DFT-r2SCAN predicts that Bi$_2$Ra$_6$O$_{11}$ in P1, no. 1 has a formation energy of -2.16 eV/atom.
DFT-r2SCAN gives Fe$_3$Li$_2$Si$_3$ in P4/nmm, no. 129 a formation energy of -0.12 eV/atom.